Calculated properties

[rVV10] HfSnSe2Te2 [C2/m], biaxially strained by +2% in the (100) plane (remark: doubtful): unit-cell edge length a = 14.25 Å, strain component in the direction normal to (100) = -2.178 %
[PET-OMAD-S (machine-learned potential)] SrMg5Sb4 [P-3m1]: G_Hill = 20.18 GPa, isotropic Young's modulus in the Voigt–Reuss–Hill (VRH) scheme = 51.93 GPa, stiffness matrix element C11 = 69.13 GPa, stiffness matrix element C12 = 33.94 GPa, stiffness matrix element C13 = 22.64 GPa, stiffness matrix element C33 = 68.86 GPa
[DFT (r2SCAN)] layered hexagonal MgMoN2, under uniaxial strain of +1% in the [0001] direction (remark: without LO-TO splitting): ω_max(Γ) = 784 cm⁻¹
[hybrid DFT (HSE06)] Ta3Si [I4/mmm], constrained to the Zr3Si lattice: calculated band gap Eg = 0.00 eV; vs observed: unstrained Ta3Si (A15, Pm-3n): band gap = 0 eV (a metal, no gap)
[hybrid DFT (HSE06)] ordered AgZnAl0.5Ga0.5Te3 [P1]: unit-cell edge length a = 7.624 Å, b-axis length = 7.625 Å, lattice parameter c = 7.685 Å, crystal density = 5.523 g/cm³, average distance from each atom to its closest neighbor = 2.646 Å, shortest Al–neighbor distance in the first coordination shell = 2.576 Å
[hybrid DFT (HSE06)] VCuAs [P4/nmm]: calculated band gap Eg = 0.00 eV
[M06-SX] Ca2TiO4 [I4/mmm], constrained to the Ca2SiO4 lattice: calculated lowest direct band-gap energy E_dir = 4.615 eV
[hybrid DFT (HSE06)] WRu2Ni [I4/mmm] (remark: without LO-TO splitting): ω_max(Γ) = 234 cm⁻¹
[r²SCAN+SOC] Nb4AlSnC2 [P-6m2]: volume per atom = 15.2 A^3/atom
[hybrid DFT (HSE06)] RbAg2CuS2 [I4/mmm], constrained to the RbNa2CuS2 lattice (remark: without LO-TO splitting): ω_max(Γ) = 369 cm⁻¹
[PET-OMat-S (machine-learned potential)] Ti5WGa2 [I4/mmm]: bulk modulus B0 = 127 GPa
[hybrid DFT (HSE06)] B4PAsSb2 [Pmm2]: unit-cell edge length a = 3.487 Å, b-axis length = 3.489 Å, lattice parameter c = 9.921 Å, crystal density = 5.403 g/cm³, average distance from each atom to its closest neighbor = 2.116 Å
[PET-OMat-S (machine-learned potential)] ScPd2ZnGa2 [P-3m1]: stiffness matrix element C11 = 172.5 GPa, stiffness matrix element C12 = 104.9 GPa, stiffness matrix element C13 = 67.11 GPa, stiffness matrix element C33 = 117.6 GPa, stiffness matrix element C44 = 2.95 GPa
[hybrid DFT (HSE06)] InGa2AlO6 [R-3]: unit-cell edge length a = 5.156 Å, lattice parameter c = 13.64 Å, crystal density = 5.982 g/cm³, average distance from each atom to its closest neighbor = 1.928 Å
[evGW@r²SCAN] Na2RuO2Cl4 [I4/mmm]: calculated lowest direct band-gap energy E_dir = 4.843 eV
[DFT (LDA)] HfAu2Zn [P4/mmm] (remark: doubtful: it includes the strain energy of another functional's geometry): ΔEf = -0.42 eV atom⁻¹
[DFT (r2SCAN)] ordered In0.5Ga0.5Sb0.25As0.75 [P4mm]: crystal density = 6.466 g/cm³, average distance from each atom to its closest neighbor = 2.681 Å, unit-cell edge length a = 5.553 Å, lattice parameter c = 5.959 Å, avg. distance from Sb to its 5 NNs = 2.784 Å, avg. distance from As to its 5 NNs = 2.776 Å
[DFT-PBEsol] CaAgInSi2 [I-4m2]: ΔEf = -0.21 eV atom⁻¹
[HSE06+D3(BJ)] Sb2O2Se [P21/m]: maximum zone-centre phonon frequency ω_max of the modelled cell = 644.3 cm⁻¹
[MACE-MPA-0 (machine-learned potential)] BaEuRu2Ir2Ge4 [C222]: volume per atom = 20.3 A^3/atom
[DFT-PBEsol] Rb2Ba2BiSb [P-4m2]: bulk modulus B0 = 19 GPa
[PET-OMAD-S+D3(BJ) (machine-learned potential)] Cl3F [Cmc21], pressurized to 4 GPa: volume per atom = 18.1 A^3/atom
[vdW-DF3-opt1] C49 HfSi2 [Cmcm]: DOS near EF (about ±0.2 eV) = 0.250 states/eV per atom
[PET-MAD-S 1.6 (machine-learned potential)] ordered ZnSn0.5Si0.5Sb1.5P0.5 [P1]: volume per atom = 27.0 A^3/atom